When the reaction Rh(cod)(Cp)* → Rh(cod)* + (Cp)* on Rh(211) precovered with 1.1 (Cp) per nm² (1.78 nm² cell, cod: 1,5-cyclooctadiene) is calculated with rev-vdW-DF2, the Rh–C distance in the transition state, breaking bond is 2.52 Å, the absolute value of the transition-state imaginary frequency, frozen slab is 109 cm-1, the q_Bader(ads) at the TS is -0.33 e and the ΔE_ZPE‡ for the forward reaction is -0.05 eV.